DFT results

crystal, symmetry, system, theory, remark, static dielectric constant
ZnMg2O3, #139, "(100) in-plane biaxial strain of +1%, no out-of-plane cell relaxation", DFT (PBEsol), -, 15
BiAsS4, #82, -, DFT (PBEsol), doubtful, 50
GeSiO4, #113, -0.8% (100) biaxial strain, DFT (PBEsol), -, 12
delafossite InCuO2, #166, -1% uniaxial deformation along [1-100], DFT (PBEsol), doubtful, 9
UCs2O4, #65, -, DFT (PBEsol), -, 8
AlGa2BiN4, #82, -, DFT (PBEsol), doubtful, 15
Cu2InAlO4, P2/m, at 3 GPa, DFT (PBEsol), doubtful, 9
LuSF, #166, shear strain of +2.25% between the [0001] and [11-20] directions, DFT (r2SCAN), -, 14